Computed values

regular Si–Si bond with an extra H near the interface of SiO2 on Si0.25Ge0.75(001) at its own relaxed lattice constant, within Si0.25Ge0.75, 0.7 Å from interface no. 2 by HSE06 (remark: one site in one model; a metastable level; this method missed its lab check) -> transition level above valence band of Si0.25Ge0.75 (+1/0) 0.48 eV